Calculated properties

AlB2-type TaB2 (space group P6/mmm, #191), shear strain of +3.38% between the [11-20] and [1-100] directions | PET-MAD-S 1.6 (machine-learned potential) | strain energy per atom: 6.533 meV atom⁻¹ | tangential stress: 6.777 GPa
monoclinic ZrSiC2 (space group Cm, #8), -3% strain along [001], no Poisson relaxation | PET-MAD-S 1.6 (machine-learned potential) | strain energy per atom: 13.20 meV atom⁻¹ | axial stress under uniaxial loading (tensile positive): -11.56 GPa
B1 PbSe, (001) in-plane biaxial strain of +2%, no out-of-plane cell relaxation | PET-MAD-S 1.6 (machine-learned potential) | strain energy per atom: 8.854 meV atom⁻¹ | half-trace of the in-plane stress tensor (compression negative): 2.242 GPa
SiGe (space group P-6m2), -1.5% biaxial strain in the (10-10) plane | LDA | strain energy per atom: 6.059 meV atom⁻¹ | half-trace of the in-plane stress tensor (compression negative): -3.219 GPa
rocksalt LaSb (space group Fm-3m, #225), (001) biaxial strain, ε = +0.5% | PET-OMat-S (machine-learned potential) | strain energy per atom: 0.703 meV atom⁻¹ | half-trace of the in-plane stress tensor (compression negative): 0.627 GPa
Ba2SrTi3O9 (space group Amm2), +2.4% biaxial strain in the (001) plane | rigid-ion Morse (force field) (remark: doubtful) | strain energy per atom: 14.86 meV atom⁻¹ | half-trace of the in-plane stress tensor (compression negative): 7.606 GPa
orthorhombic Sn2SiGe3 (space group Imm2, #44), (001) biaxial strain, ε = -0.5% | PET-OMat-S (machine-learned potential) | strain energy per atom: 0.364 meV atom⁻¹ | half-trace of the in-plane stress tensor (compression negative): -0.432 GPa
tetragonal InGa2N3 (space group I-4m2, #119), (001) in-plane biaxial strain of +2%, no out-of-plane cell relaxation | CHGNet 0.3.0 (machine-learned potential) | strain energy per atom: 8.446 meV atom⁻¹ | half-trace of the in-plane stress tensor (compression negative): 4.798 GPa
tetragonal Sr2HfSnO6 (space group I4/m, #87), (001) in-plane biaxial strain of -3%, no out-of-plane cell relaxation | MACE-MPA-0 (machine-learned potential) | strain energy per atom: 27.89 meV atom⁻¹ | half-trace of the in-plane stress tensor (compression negative): -11.67 GPa
rhombohedral Cr3FeSi4 (space group R3, #146), (0001) biaxial strain, ε = +2.4% | MACE-MPA-0 (machine-learned potential) | strain energy per atom: 15.13 meV atom⁻¹ | half-trace of the in-plane stress tensor (compression negative): 8.024 GPa
epsilon-FeSi, ε_[111] = -3%, uniaxial | SevenNet-0 (machine-learned potential) | strain energy per atom: 5.811 meV atom⁻¹ | axial stress under uniaxial loading (tensile positive): -5.648 GPa
trigonal ordered In0.5Ga0.5S0.5Se0.5 (space group P3m1, #156), (0001) biaxial strain, ε = +4.5% | PBE+D3(BJ) | strain energy per atom: 27.09 meV atom⁻¹ | half-trace of the in-plane stress tensor (compression negative): 3.571 GPa
hexagonal ordered Ta0.5Nb0.5Co3 (space group P-6m2, #187), ε_[11-20] = +0.75%, uniaxial | PET-OMat-S (machine-learned potential) | strain energy per atom: 0.526 meV atom⁻¹ | axial stress under uniaxial loading (tensile positive): 1.911 GPa
orthorhombic Ti4VCN4 (space group Immm, #71), (001) in-plane biaxial strain of +1.6%, no out-of-plane cell relaxation | GFN1-xTB (tight binding) | strain energy per atom: 8.636 meV atom⁻¹ | half-trace of the in-plane stress tensor (compression negative): 8.812 GPa
orthorhombic ZrAl2Sn (space group Pmm2, #25), ε_[100] = +1%, uniaxial | PET-OMat-S (machine-learned potential) | strain energy per atom: 1.027 meV atom⁻¹ | axial stress under uniaxial loading (tensile positive): 1.562 GPa
hexagonal SrLiSn (space group P63/mmc, #194), (0001) biaxial strain, ε = +0.5% | PBEsol | strain energy per atom: 0.248 meV atom⁻¹ | half-trace of the in-plane stress tensor (compression negative): 0.421 GPa
rhombohedral ordered Cd0.2Zn0.8S0.2Se0.8 (space group R3m, #160), ε_[0001] = -1.5%, uniaxial | PBE | strain energy per atom: 1.581 meV atom⁻¹ | axial stress under uniaxial loading (tensile positive): -1.330 GPa
orthorhombic CsRbSiBrI5 (space group Imm2, #44), (001) biaxial strain, ε = +1.6% | PBEsol | strain energy per atom: 0.778 meV atom⁻¹ | half-trace of the in-plane stress tensor (compression negative): 0.209 GPa
monoclinic Ta2NbSbO10 (space group Pm, #6), ε_[100] = -1%, uniaxial | PET-OMAD-S (machine-learned potential) | strain energy per atom: 2.284 meV atom⁻¹ | axial stress under uniaxial loading (tensile positive): -5.370 GPa
monoclinic ordered W0.25Mo0.75S1.5Se0.5 (space group Cm, #8), (100) in-plane biaxial strain of +4.5%, no out-of-plane cell relaxation | PET-OMAD-S+D3(BJ) (machine-learned potential) | strain energy per atom: 57.51 meV atom⁻¹ | half-trace of the in-plane stress tensor (compression negative): 11.10 GPa
HfTa3NbC5 (space group Imm2), +1.5% biaxial strain in the (001) plane | PET-OMat-S (machine-learned potential) | strain energy per atom: 8.942 meV atom⁻¹ | half-trace of the in-plane stress tensor (compression negative): 8.198 GPa
rhombohedral CdSiN2 (space group R3m, #160), (0001) biaxial strain, ε = -1% | PBEsol | strain energy per atom: 2.189 meV atom⁻¹ | half-trace of the in-plane stress tensor (compression negative): -2.810 GPa
matlockite-type BaFCl (space group P4/nmm), +2.4% biaxial strain in the (001) plane | PBE | strain energy per atom: 3.880 meV atom⁻¹ | half-trace of the in-plane stress tensor (compression negative): 1.147 GPa
AlB2-type YB2 (space group P6/mmm), +1.5% uniaxial strain along [1-100] | PET-OMAD-S (machine-learned potential) | strain energy per atom: 2.291 meV atom⁻¹ | axial stress under uniaxial loading (tensile positive): 4.140 GPa
tetragonal Mn2FeNi (space group P4/mmm, #123), (100) in-plane biaxial strain of -2.25%, no out-of-plane cell relaxation | PBEsol (remark: doubtful) | strain energy per atom: 14.99 meV atom⁻¹
trigonal ordered ZnS0.5Se0.5 (space group P3m1, #156), (0001) biaxial strain, ε = -2.4% | Stillinger-Weber (force field) | strain energy per atom: 11.25 meV atom⁻¹ | half-trace of the in-plane stress tensor (compression negative): -3.790 GPa
tetragonal CuCo7 (space group P4/mmm, #123), (001) biaxial strain, ε = -0.5% | MEAM (force field) | strain energy per atom: 0.448 meV atom⁻¹ | half-trace of the in-plane stress tensor (compression negative): -1.294 GPa
rhombohedral ordered Hg0.6Zn0.4Se0.2Te0.8 (space group R3m, #160), (0001) biaxial strain, ε = -1.5% | Stillinger-Weber (force field) | strain energy per atom: 3.130 meV atom⁻¹ | half-trace of the in-plane stress tensor (compression negative): -1.081 GPa
rhombohedral ScBiFe2O6 (space group R3, #146), (0001) in-plane biaxial strain of -4.5%, no out-of-plane cell relaxation | MACE-MPA-0 (machine-learned potential) | strain energy per atom: 52.59 meV atom⁻¹ | half-trace of the in-plane stress tensor (compression negative): -16.92 GPa
orthorhombic MgZn5O6 (space group C222, #21), ε_[001] = -1.5%, uniaxial | rigid-ion Morse (force field) | strain energy per atom: 0.323 meV atom⁻¹ | axial stress under uniaxial loading (tensile positive): -0.559 GPa
orthorhombic ordered Sn0.125Si0.375Ge0.5 (space group Amm2, #38), shear strain of +2.4% between the [100] and [001] directions | PET-OMat-S (machine-learned potential) | strain energy per atom: 2.366 meV atom⁻¹ | tangential stress: 1.291 GPa
orthorhombic TaVO5 (space group Pmn21, #31), (010) biaxial strain, ε = -0.8% | PBE | strain energy per atom: 1.717 meV atom⁻¹ | half-trace of the in-plane stress tensor (compression negative): -2.599 GPa